First-principles data

1. monoclinic Hf2ZrSnSe8 (space group C2/m, #12): BEEF-vdW (remark: doubtful: it includes the strain energy of another functional's geometry) formation energy from the elements -1.03 eV atom⁻¹
2. HfZrMo2Si2 (space group I4mm): PBEsol+DMFT calculated energy gap 0.00 eV
3. orthorhombic PtPbSeTe (space group Pmn2_1, #31): optB88-vdW electronic density of states near the Fermi level (within about 0.2 eV) 0.474 states/eV per atom, polycrystalline shear modulus in the Voigt-Reuss-Hill approximation 13.80 GPa, modulus of elasticity (Hill average) 37.87 GPa, ν (Hill average) 0.372
4. tetragonal La2SnPbO2 (space group P4mm, #99): GGA-PBEsol (remark: doubtful) electronic density of states near the Fermi level (within about 0.4 eV) 0.305 states/eV per atom
5. sphalerite ZnSe: GGA-PBEsol formation energy from the elements -0.66 eV atom⁻¹ [experiment: formation enthalpy = -170.3 kJ/mol, or -0.8825 eV/atom]
6. NaPSe2 (space group R3m): GGA-PBEsol formation energy from the elements -0.39 eV atom⁻¹
7. cubic Hf3Rh (space group Fm-3m, #225): GGA-PBEsol atomic volume 18.5 Å³ per atom
8. Mg6HgO7 (space group I4/mmm): LDA (remark: doubtful: it includes the strain energy of another functional's geometry) formation energy from the elements -2.70 eV atom⁻¹
9. Na3BiS4 (space group I-43m): r²SCAN electron band mass 0.65 m₀
10. cubic Sr2TiAlO6 (space group Fm-3m, #225): LDA formation energy from the elements -3.33 eV atom⁻¹
11. rhombohedral ordered AlP0.4As0.2Sb0.4 (space group R3m, #160), -2% biaxial strain in the (0001) plane: GGA-PBEsol (remark: without LO-TO splitting) top zone-centre optical mode 444 cm⁻¹
12. Ta2GaC MAX phase (space group P6_3/mmc, #194): HSE electronic density of states near the Fermi level (within about 0.2 eV) 0.300 states/eV per atom